DFT results

At the LDA level, Na2AgTlBr2Cl4 (space group P1) shows a volume of 25.0 A^3/atom.
According to PET-OMat-S (machine-learned potential), SrPdNi₄ (space group P-6m2, #187) has a volume of 15.4 A^3/atom.